Computed values

Crystal	Symmetry	Theory	Calculated band gap [eV]
trigonal Nb3CrFe3Co3Ge2	P3m1, trigonal	DFT-r2SCAN	0.00
monoclinic Ba4Ca2In4NOF25	Pm, monoclinic	DFT-r2SCAN	1.91
hexagonal La2Cr2B3	P6/mmm, hexagonal	DFT-r2SCAN	0.00
tetragonal HgCdS2	I-42d, tetragonal	r²SCAN+rVV10	0.61
monoclinic YBiS3	C2/m, monoclinic	DFT-r2SCAN	1.96
In2C	Pma2	DFT-r2SCAN	0.00
triclinic Gd3YHf3O11	P1, triclinic	DFT-HSE06	1.38
Ba2RuTaO6	Fm-3m	DFT-HSE06	0.44
PdTaBO6	P42/m	DFT-r2SCAN	0.98
orthorhombic ZrSnSiO6	Cccm, orthorhombic	r²SCAN+rVV10	3.97
monoclinic Ti2TcO6	C2/m, monoclinic	DFT-HSE06	2.54
monoclinic trilithium niobate (Li3NbO4)	C2/m, monoclinic	DFT-HSE06	5.43
Li2Hf2IrPtAlSn	I212121	DFT-HSE06	1.59
orthorhombic Be23Si5N22	Pmm2, orthorhombic	DFT-HSE06	4.13
triclinic YRuBO5	P-1, triclinic	DFT-HSE06	1.42
triclinic AgCuSF6	P1, triclinic	r²SCAN+rVV10	0.66